DFT-r2SCAN predicts that the Y2CoAl4Ge2(001) surface (space group I4/mmm) (d_slab = 9.7 Å) has a WF of 2.57 eV.
r²SCAN+rVV10 predicts that the (010) surface of V3C (space group Pnma) (9.8 Å film) has a WF of 4.13 eV.
DFT-PBEsol gives the W3CrB4(100) surface (space group Imm2) (d_slab = 4.6 Å) a WF of 4.66 eV.
r²SCAN+SOC predicts that the Pt2Cu(001) surface (space group Cmcm) (d_slab = 7.7 Å) has a WF of 5.30 eV.
HSEsol gives the RuCoGaGe(110) surface (space group F-43m) (d_slab = 8.3 Å) a WF of 4.98 eV.
DFT-HSE06 predicts that a (100) film of SrAuBi2 (about 7 Å thick (on the ordered crystal's own axes), with Ca for the outermost Sr) has a WF of 3.75 eV.
SCAN+rVV10 predicts that a film with its surfaces parallel to the (001) planes of Pd4Ni (~9 Å slab cut parallel to {100} of the cubic parent structure, with Au occupying the outermost Pd sites) has a WF of 5.42 eV.
DFT-PBEsol predicts that the (111) surface of Pd2Ni6N (space group Fm-3m) (12.7 Å film) has a WF of 5.28 eV.
DFT-r2SCAN predicts that a 2D sheet of Ta3WSe8 has a WF of 5.47 eV.
EV93 predicts that the TiVMo2N4(11-20) surface (space group P3m1) (d_slab = 7.0 Å) has a WF of 3.24 eV.
DFT (LDA) predicts that the (10-11) surface of Ba2N (space group R-3m) (16.8 Å film) has a WF of 2.23 eV.
DFT-PBEsol predicts that the Ti6C3O2(110) surface (space group C2/m) (d_slab = 4.3 Å) has a WF of 3.25 eV.
DFT-r2SCAN predicts that the Hf6GaBi2(10-10) surface (space group P-62m) (d_slab = 6.6 Å) has a WF of 3.90 eV.
r²SCAN+SOC gives the (10-10) surface of Hf6PdGa2 (space group P-62m) (13.5 Å film) a WF of 4.11 eV.
DFT-HSE06 predicts that the LaZnAl(110) surface (space group Pnma) (d_slab = 7.9 Å) has a WF of 3.01 eV.
DFT-HSE06 gives the ε-Au3In(001) surface (d_slab = 15.4 Å) a WF of 4.64 eV.